Computed values

gaseous C6H5Br⁺, doublet, cation of: bromobenzene | ωB97X-D3(BJ) | length of the C–Br bond: 1.814 Å | shortest carbon–carbon bond length: 1.365 Å | maximum C-C bond length: 1.427 Å | length of the C–H bond: 1.083 Å